First-principles data

Ba2PtCuSb2 (P-6m2) by BLYP -> calculated VBM–CBM gap 0.00 eV
CsRbMgCdSb2 (Pmm2), 1 + 1 superlattice by PET-OMAD-S (machine-learned potential) -> cell volume per atom 34.1 Å³ per atom